Calculated properties

| Compound | System | Method | Remark | Common logarithm of the net per-site reaction rate in s⁻¹ at 150 °C, competition from other reactions ignored | Common logarithm of the net per-site reaction rate in s⁻¹ at 250 °C, competition from other reactions ignored | Common logarithm of the net per-site reaction rate in s⁻¹ at 350 °C, competition from other reactions ignored | Common logarithm of the net per-site reaction rate in s⁻¹ at 450 °C, competition from other reactions ignored |
|---|---|---|---|---|---|---|---|
| non-crystalline HfO2 with 6.7 surface OH groups per square nanometer | reaction FC6H4NH2* → FC6H4NH2 at a full inhibitor layer of FC6H4NH2 (bound by FC6H4NH2 + OH* → C6H5NF* + H2O; 3.3 per nm²), cell footprint 1.19 nm² | transition-state theory on rev-vdW-DF2//r2SCAN+rVV10 | r2SCAN+rVV10 missed its lab check on layers' densities and losses; one patch of a glass that a learned potential made; the saddle may be that of another motion | 6.0 | 8.3 | 9.8 | 10.6 |